DFT results

With B3LYP-D4/C-PCM, we obtain for the second transition state in the aqueous oxidation of the Si-Sb bond of SiF3-SbH2 (a cluster model of antimony-doped silicon) by H2O2 (3 further explicit waters, etchant at 1 mol/L, multistep oxidation; at this point: Sb-O forms, Si-Sb breaks, O-O breaks and H transfer) a length of the Si–Sb bond to the leaving group of 2.703 Å and a magnitude of the imaginary frequency ν‡ of 432 cm⁻¹.

Calculations on the second transition state in the aqueous cleavage of the Si-Sb bond of SiH2(OH)-SbH2 (a cluster model of antimony-doped silicon) by water (helped by H3PO4) (3 further explicit waters, etchant at 1 mol/L, direct path with no adduct; at this point: H transfer) with B3LYP-D4/C-PCM yield a length of the Si–Sb bond to the leaving group of 4.304 Å and a magnitude of the imaginary frequency ν‡ of 1115 cm⁻¹.

Calculations on the second intermediate in the aqueous cleavage of the Si-Sb bond of SiH2(OH)-SbH2 (a cluster model of antimony-doped silicon) by NH2O⁻ (3 further explicit waters, etchant at 1 mol/L, associative path; at this point: with the bond broken and a new group on the center) with B3LYP-D4/C-PCM yield a length of the Si–Sb bond to the leaving group of 4.477 Å.

Calculations on the first transition state in the aqueous cleavage of the Si-Sb bond of Si(OH)3-SbH2 (a cluster model of antimony-doped silicon) by HF (3 further explicit waters, etchant at 1 mol/L, associative path; at this point: Si-F forms and 2 H transfers) with B3LYP-D4/C-PCM yield a length of the Si–Sb bond to the leaving group of 2.617 Å, a magnitude of the imaginary frequency ν‡ of 342 cm⁻¹, a Si···F distance for the bond being formed of 1.904 Å and an angle between the incoming and leaving groups at the reaction center of 86 degrees.